{"compound": "gas-phase dissociative electron attachment e⁻ + GaCl2(dmae) → GaCl(dmae) + Cl⁻", "system": "dmae: 2-dimethylaminoethoxo", "method": "PBE0-D3(BJ)//ωB97X-D3(BJ)", "remark": "not checked against measurements", "thermochemical threshold energy at 0 K [eV]": 0.97}
{"compound": "the gas-phase ion-pair formation e⁻ + Si2H6 → SiH3⁺ + SiH3⁻ + e⁻", "method": "CCSD(T)//ωB97X-D3(BJ)", "remark": "not checked against measurements", "thermochemical threshold energy at 0 K [eV]": 9.95}
{"compound": "gas-phase dissociative ionization e⁻ + TaCl5(thf) → TaCl5 + THF⁺ + 2 e⁻", "system": "thf: tetrahydrofuran", "method": "r2SCAN-D4//ωB97X-D3(BJ)", "remark": "not checked against measurements", "thermochemical threshold energy at 0 K [eV]": 9.98}
{"compound": "process MgBr₂(g) + e⁻ → MgBr(g) + Br⁺(g) + 2e⁻", "method": "PBE0-D3(BJ)//ωB97X-D3(BJ)", "remark": "not checked against measurements", "thermochemical threshold energy at 0 K [eV]": 15.75}
{"compound": "the gas-phase dissociative electron attachment e⁻ + AlHFCl → AlHF + Cl⁻", "method": "CCSD(T)//ωB97X-D3(BJ)", "remark": "not checked against measurements", "thermochemical threshold energy at 0 K [eV]": 1.58}
{"compound": "Cl⁻ production by DEA to gas-phase RuCl₂(CO)₄ with RuCl(CO)₄ as the neutral fragment", "method": "PBE0-D3(BJ)//ωB97X-D3(BJ)", "remark": "not checked against measurements", "thermochemical threshold energy at 0 K [eV]": -0.48}
{"compound": "gas-phase dissociative electron attachment e⁻ + InMe2(OCH2CF3) → InMe(OCH2CF3) + CH3⁻", "method": "PBE0-D3(BJ)//ωB97X-D3(BJ)", "remark": "not checked against measurements", "thermochemical threshold energy at 0 K [eV]": 2.65}
{"compound": "electron-induced dipolar dissociation of gaseous Zr(NH₂)₂ into Zr(NH₂)⁺ and NH₂⁻", "method": "ωB97M-V//ωB97X-D3(BJ)", "remark": "not checked against measurements; a ground state's spin is unsure; spin-contaminated", "thermochemical threshold energy at 0 K [eV]": 9.64}